First-principles data

Sn4CdSe2Te3 (R3m) / DFT-PBEsol / heat of formation -0.3 eV atom⁻¹
Rh7Zn (Fm-3m) / MS-PBEl / volume per atom 14 Å³ per atom